Calculated properties

Q: What does r2SCAN with HSE06 band edges give for interstitial H in As2O5 in P41212 (remark: further charges may be stable)?
A: The N_unpaired (q = +1) is 0.00 and the N_unpaired (q = 0) is 1.

Q: What does hybrid DFT (HSE06) give for a defect pair of a germanium monovacancy and silicon replacing germanium in tetragonal germanium oxide (remark: Si_Ge–v_Ge(+2) can rearrange into a lower defect; Si_Ge–v_Ge can rearrange into a lower defect; v_Ge(0) can rearrange into a lower defect; the host may rearrange around v_Ge(0); v_Ge can rearrange into a lower defect)?
A: The E_bind for EF at the VBM (positive if bound) is 0.16 eV.

Q: What does r2SCAN+rVV10 give for the (001) surface of CsErSiS4 in P212121 (ending in Cs over S)?
A: The displacement of surface cesium atoms away from the middle of the slab is -0.18 angstrom.

Q: What does r2SCAN on a learned potential's paths give for silver interstitial migration in chalcopyrite silver indium disulfide (ion charge: 1, path: the easiest)?
A: The migration energy is 0.16 eV.

Q: What does r2SCAN with HSE06 band edges give for an oxygen monovacancy in Ba₄PtTi₂O₁₀ in No. 64 (8f (0, 0.23, 0.35)) (remark: further charges may be stable)?
A: The N_unpaired (q = +2) is 0.00, the N_unpaired (q = +1) is 1 and the N_unpaired (q = 0) is 0.00.

Task: estimate the r2SCAN with HSE06 band edges result for antisite sulfur on the zinc sublattice in Zn₃SeS₂ in No. 9 (4a site at (0.02, 0.41, 0.01)).
Answer: (2−/−) defect level above the top of the valence band 2.01 eV and (2−/−) defect level below the bottom of the conduction band 0.97 eV

Task: estimate the DFT (r2SCAN) result for the (0001) surface of Ta4Nb3 in R-3m (ending in Nb over Ta, Ta, Nb and Ta).
Answer: displacement of surface niobium atoms away from the middle of the slab -0.33 angstrom

Q: What does r2SCAN+rVV10 with HSE06 band edges give for lithium replacing mercury in HgCd₂Se₃ in No. 9 (in the growth regime where the defect forms most readily)?
A: The formation energy in the +1 charge state with the Fermi level at the valence band maximum is 1.27 eV, the formation energy in the 0 charge state with the Fermi level at the valence band maximum is 0.84 eV and the formation energy in the -1 charge state with the Fermi level at the valence band maximum is 0.88 eV.

Task: estimate the r2SCAN with HSE06 band edges result for fluorine replacing oxygen in rosiaite-type calcium metaantimonate (remark: further charges may be stable).
Answer: N_unpaired (q = +1) 0.00 and N_unpaired (q = 0) 1

Q: What does DD-RSH-CAM give for a selenium monovacancy in Cd₂TeSe in No. 115 (remark: further charges may be stable)?
A: The (0/2+) defect level above the top of the valence band is 1.25 eV and the (0/2+) defect level below the bottom of the conduction band is 0.52 eV.

Task: estimate the hybrid DFT (HSE06) result for the (10-11) surface of corundum-type In2O3 in R-3c (ending in O over In, from the bulk band edges).
Answer: electron affinity χ 5.21 eV
As measured, In2O3 (Ia-3) has an electron affinity of 4.5 eV.

Q: What does r2SCAN with HSE06 band edges give for an oxygen monovacancy in CaMg₃(CO₃)₄ in No. 155 (18f (0.01, 0.21, 0.18)) (remark: further charges may be stable)?
A: The N_unpaired (q = +2) is 0.00, the N_unpaired (q = 0) is 0.00, the N_unpaired (q = -1) is 1 and the N_unpaired (q = -2) is 0.00.

Task: estimate the DFT (r2SCAN) result for a neutral aluminum monovacancy in In₃AlP₄ in No. 215 (aluminum-rich environment).
Answer: unrelaxed defect formation energy 5.71 eV

Q: What does r2SCAN+rVV10 give for scandium sesquitelluride(10-1) surface in No. 11 (top layer Te, then Te and Sc, from the bulk band edges)?
A: The ionization potential is 5.13 eV.

Task: estimate the r2SCAN with HSE06 band edges result for nitrogen replacing antimony in half-Heusler TbPtSb (remark: 4f levels left out).
Answer: (−/0) defect level above the top of the valence band 0.24 eV and (−/0) defect level below the bottom of the conduction band 0.58 eV

Task: estimate the DFT (r2SCAN) result for a defect pair of scandium replacing hafnium and fluorine replacing oxygen in hafnium zirconate in No. 7 (compositionally ordered alloy).
Answer: (0/+) defect level above the top of the valence band -0.12 eV, (−/0) defect level above the top of the valence band 4.76 eV and (2−/−) defect level above the top of the valence band 4.53 eV

Q: What does hybrid DFT (HSE06) give for fluorine replacing oxygen in vanadia in No. 12 (Wyckoff 4i, at 0.15 0 0.48 in direct coordinates) (remark: further charges may be stable)?
A: The (0/+) defect level above the top of the valence band is 2.32 eV and the (0/+) defect level below the bottom of the conduction band is 0.82 eV.

Task: estimate the DFT (r2SCAN) result for the (-111) surface of HfZr3O8 in P1 (ending in half a plane of O over O and O and, on the other side, ending in half a plane of O over 2 O).
Answer: average surface energy of the two slab faces 1.35 J/m2 and mean surface stress (fxx + fyy)/2 (tension positive) 4.2 N/m

Q: What does r2SCAN+rVV10 give for C₂₁H₁₃CdNO₄(100) surface in No. 2 (top layer H (out of C₂H), then 2 C (out of C₂H) and C₂OH)?
A: The energy of filled surface states above the top of the valence band is 0.14 eV, the onset of empty surface states below the bulk CB edge is 0.78 eV and the direction-averaged surface stress (tensile positive) is 0.2 N/m.

Task: estimate the DFT (r2SCAN) result for a random alloy of Sc0.5V0.5Ni2Sn in Fm-3m.
Answer: mean absolute spin magnetic moment within V atomic spheres 0.70 μ_B

Task: estimate the r2SCAN+rVV10 with HSE06 band edges result for iron replacing cadmium in HgCd₃Te₄ in No. 215 (in the growth regime where the defect forms most readily).
Answer: ΔHf (EF = E_VBM + Eg/2) 0.47 eV

Task: estimate the DFT (r2SCAN) result for a randomly mixed alloy of GaN₀.₉₂₇As₀.₀₇₃ in No. 216.
Answer: mixing enthalpy 93.2 meV per atom, symmetric Margules parameter W 2.763 eV per shared site, ρ_calc 6.10 g cm⁻³ and unit-cell volume increase over the Vegard value -0.2 %

Task: estimate the DFT (r2SCAN) result for CaBiVO₅(010) surface in No. 61 (top layer O, then Ca).
Answer: energy of filled surface states above the top of the valence band 0.29 eV, onset of empty surface states below the bulk CB edge 0.13 eV and direction-averaged surface stress (tensile positive) -1.9 N/m

Task: estimate the hybrid DFT (HSE06) result for a vacancy of C next to interstitial H in 4H-SiC in P63mc.
Answer: net spin magnetic moment ms at defect charge +3 0 μ_B, net spin magnetic moment ms at defect charge +1 0 μ_B, net spin magnetic moment ms at defect charge 0 1 μ_B and net spin magnetic moment ms at defect charge -1 0 μ_B